formula; space group; case; theory; q_Bader(Cr) at the transition state [e]; magnetic moment of Cr at the transition state [μB]; relaxation volume at the saddle point [Å^3]; minimum Cr-Si distance at the transition state [angstrom]; minimum Cr-Ti distance at the transition state [angstrom]
orthorhombic TiSi2 (titanium disilicide); Fddd, #70; migration of the chromium interstitial, cell setting with a < b < c; r2SCAN; -0.55; 0; 20.9; 2.13; 2.48